Calculated properties

A missing Hf atom (v(Hf)) in hafnon (HfSiO4) (q = +1, S = 1/2, approximately C1 symmetry) was studied in HSE06 (remark: the state is in doubt), where its integrated spin density summed over all Hf sites equals -0.01 electrons, its integrated spin density summed over all O sites equals 1.02 electrons and its integrated spin density summed over all Si sites equals -0.01 electrons.

Hf-site Ti (Ti(Hf)) in HfZrO4 (#7) (polar o-phase, (001) planes stacked Hf/Zr/Hf/Zr, q = +1, spin state S = 1/2, local symmetry ~C1) was studied in HSE06 (remark: a lower, rearranged state exists), where its integrated spin density summed over all Hf sites equals -0.01 electrons, its integrated spin density summed over all O sites equals 1.06 electrons, its integrated spin density summed over all Ti sites equals -0.04 electrons and its integrated spin density summed over all Zr sites equals -0.01 electrons.

Si on Hf's site next to a vacancy of O in monoclinic HfO2 (P21/c) (charge -1, spin 1/2, on the O site with 3 Hf at a mean 2.08 Å, about C1 symmetry) was studied in DD-PBE0 on HSE06 geometries, where its integrated spin density summed over all Hf sites equals 0.22 electrons, its integrated spin density summed over all O sites equals 0.27 electrons and its integrated spin density summed over all Si sites equals 0.51 electrons.

A Hf–vacancy defect pair (Hf(Si)–v(O)) in alpha-quartz SiO2 (q = -1, S = 1/2, approximately C1 symmetry) was studied in DD-PBE0 on HSE06 geometries (remark: a lower, rearranged state exists), where its integrated spin density summed over all Hf sites equals 0.56 electrons, its integrated spin density summed over all O sites equals 0.26 electrons and its integrated spin density summed over all Si sites equals 0.18 electrons.

Within DD-PBE0 on HSE06 geometries, Hf in an interstitial position (Hf(i)) in diamond cubic Si (net charge +1, spin state S = 3/2, defect symmetry ~Td) is found to have an integrated spin density summed over all Hf sites of 0.69 electrons and an integrated spin density summed over all Si sites of 2.31 electrons.